{"formula": "MFM capacitor at V = 0 (film: Pca21 ZrO2 (001), both electrodes: Mo (110))", "case": "8 cation planes thick, bcc Mo strained to fit the film, abrupt single-domain model, polarization counted from cubic fluorite, with 1/2 F added for each outermost cation at its top interface, polarized away from the top interface", "xc": "RPBE on r²SCAN+rVV10 geometries", "remark": "not checked against measurements; includes any change in the interface's reconstruction", "energy change from the stoichiometric interface (relative to F2 at 0 K, uncorrected) [eV per F added]": -3.37}